Simulation summary

TiCoAl (space group #107) (-0.5% uniaxial strain along [001]) was studied in r2SCAN, where its lattice constant a equals 2.825 Å, its lattice constant c equals 10.06 Å, its density equals 5.532 g/cm³, its mean distance to the nearest neighbour equals 2.489 Å, its shortest distance from Ti to its first shell of neighbours equals 2.529 Å and its longest distance from Ti to its first shell of neighbours equals 3.003 Å.
CdPSeS2 (space group #12) was studied in HSE06+D3, where its lattice constant a equals 6.395 Å, its lattice constant b equals 10.85 Å, its lattice constant c equals 7.201 Å, its density equals 3.976 g/cm³, its mean distance to the nearest neighbour equals 2.193 Å and its β of the conventional cell equals 106.7 °.
Within PBEsol, Pb3S2Se (space group Immm) is found to have a lattice constant a of 4.213 Å, a lattice constant b of 5.968 Å, a lattice constant c of 12.65 Å, a density of 7.987 g/cm³ and a mean distance to the nearest neighbour of 2.951 Å.
MgCd4O5 (space group #87) was studied in HSE06, where its lattice constant a equals 7.315 Å, its lattice constant c equals 4.620 Å, its density equals 7.443 g/cm³, its mean distance to the nearest neighbour equals 2.224 Å, its shortest distance from O to its first shell of neighbours equals 2.154 Å and its longest distance from O to its first shell of neighbours equals 2.467 Å.
MgCdHg3Te5 (space group #160) was studied in r2SCAN, where its lattice constant a equals 4.639 Å, its lattice constant c equals 56.50 Å, its density equals 6.511 g/cm³ and its mean distance to the nearest neighbour equals 2.831 Å.
Hf3Rh6Zn2Ga (space group #71) (at 15 GPa) was studied in r2SCAN, where its lattice constant a equals 4.307 Å, its lattice constant b equals 6.133 Å, its lattice constant c equals 12.91 Å, its density equals 13.18 g/cm³, its mean distance to the nearest neighbour equals 2.636 Å and its shortest distance from Zn to its first shell of neighbours equals 2.647 Å.
Ca3SbBr3 (space group #221) was studied in r2SCAN, where its lattice constant a equals 6.101 Å, its density equals 3.522 g/cm³, its mean distance to the nearest neighbour equals 3.051 Å and its mean distance from Br to its 4 nearest neighbours equals 3.051 Å.
Within PBEsol, Hf4PbGeAs6 (space group #121) is found to have a lattice constant a of 5.337 Å, a lattice constant c of 16.22 Å, a density of 10.37 g/cm³ and a mean distance to the nearest neighbour of 2.738 Å.